According to DFT-HSE06, SrPdSn$_3$ (Fmm2) has a computed energy gap of 0.00 eV.
According to SG4, NiAs-type barium monoxide (+2.4% [1$\bar{1}$00] uniaxial strain, lateral dimensions fixed) has a lowest zone-centre optic mode frequency (negative when imaginary) of 76.19 cm-1, an average electronic part of the relative permittivity of 4.648 and an orientationally averaged refractive index in the long-wavelength limit of 2.156. Experiment gives unstrained BaO (rock-salt, Fm-3m) a refractive index of 1.98 (at 589 nm). Experiment gives unstrained BaO (rocksalt, Fm-3m) an electronic permittivity of 3.83.
At the MACE-MPA-0+D3(BJ) (machine-learned potential) level, RbIrS$_2$ (R$\bar{3}$m) shows a volume of 20.9 Å³/atom.
At the DFT-PBEsol level, BaSr$_3$Ti$_4$O$_{12}$ (P4/mmm) (remark: without LO-TO splitting) shows a highest Γ-point phonon frequency of 768 cm-1.
At the HISS level, Ti$_2$IrSi$_2$ (Immm) shows a computed energy gap of 0.00 eV.
According to AM05, CsRbK$_2$Zn$_2$O$_4$ (Amm2) (remark: doubtful) has a directionally averaged hole effective mass (harmonic mean) of 1.625 m0.
At the DFT-PBEsol level, BaSrPdGa (R3m) shows a compression modulus of 20 GPa.
According to PET-OMAD-S (machine-learned potential), GaB4P4Sb (Imm2) has a lowest zone-centre optic mode frequency (negative when imaginary) of 90.94 cm-1.